First-principles data

VSnS3Se [Ima2], -2% biaxial strain in the (001) plane; HSE06 hybrid DFT; calculated electronic band gap 0.00 eV
ScTe$_4$ [#124]; HSE06 hybrid DFT; calculated electronic band gap 0.00 eV
In2GaBN4 [I-42m]; PBEsol0; calculated electronic band gap 2.46 eV
Si$_2$H$_{12}$B$_2$N$_2$ [#14]; HSE06 hybrid DFT; calculated electronic band gap 5.28 eV
Be3MoN3 [Cmcm]; GGA-PBEsol; calculated electronic band gap 0.00 eV
SrSc$_2$ZrO$_6$ [#123]; HSE06 hybrid DFT (remark: doubtful); calculated electronic band gap 2.57 eV
Ge6Se5Te [C2/m], at 2 GPa; revM06; calculated electronic band gap 1.29 eV
NaCaSb [F-43m]; r2SCAN meta-GGA; calculated electronic band gap 1.93 eV
TaRh5 [Cmmm], +0.5% biaxial strain in the (010) plane; HSE06 hybrid DFT; calculated electronic band gap 0.00 eV
PdAuAl$_2$ [#123]; HSE03; calculated electronic band gap 0.00 eV
MgAu$_2$Ga [#225], +0.8% isotropic strain within the (001) plane; GGA-PBEsol; calculated electronic band gap 0.00 eV
NaIBr$_6$ [#2]; LAK; calculated electronic band gap 1.82 eV
NpIr2Si2 [P4/nmm], +2.25% uniaxial strain along [001], other dimensions held; vdW-DF-cx (remark: not the ground state); calculated electronic band gap 0.00 eV
Sr$_2$FeIr$_4$Ge$_3$ [#115], uniaxially strained by -1.5% along [110]; LDA+SOC; calculated electronic band gap 0.00 eV
AuBiOSe [#129]; MGGAC; calculated electronic band gap 0.55 eV
Ta2Ir5Co [Amm2], +1% biaxial strain in the (001) plane; DFT-LDA; calculated electronic band gap 0.00 eV